Simulation summary

formula & symmetry & case & functional & remark & result \\
\hline
CoNiAl₂ & P2₁, monoclinic & (100)-oriented surface, 13.7 Å film & r²SCAN & - & vacuum work function 4.60 eV \\
CaBiS₂F & P4/nmm, tetragonal & 2D sheet, 2 layers & PBEsol+D3(BJ) & - & conduction band minimum below the vacuum level 4.54 eV \\
Cs₃P₂Br₄Cl₅ & P1, triclinic & - & PBEsol+D3(BJ) & doubtful: it includes the strain energy of another functional's geometry & energy relative to the composition-weighted average of Cs₃P₂Cl₉ and Cs₃P₂Br₉ in their P3̄m1 forms 7.394 meV/atom \\
Hf₃Zr₄TaS₁₆ & P3m1, trigonal & - & PBE+D3(BJ) & - & atomic volume 21.2 Å³ per atom \\
Ge2SiN4 & I-42d & B substituting for Ge, 1 in 8 & PBE & - & M_tot per cell 1 μ_B; highest spin moment of any atom 0.131 μ_B \\
LaNbInC & P6₃mc, hexagonal & - & r²SCAN & - & electronic density of states near the Fermi level (within about 0.4 eV) 0.579 states/eV per atom \\
SnSiGe₈C₂ & Cm, monoclinic & - & AM05 & - & electronic density of states near the Fermi level (within about 0.4 eV) 0.091 states/eV per atom \\
CaSiGe & R3m & (11-20) surface, 7.8 Å film & LDA & doubtful: it includes the strain energy of another functional's geometry & specific surface energy 1.07 J/m^2 \\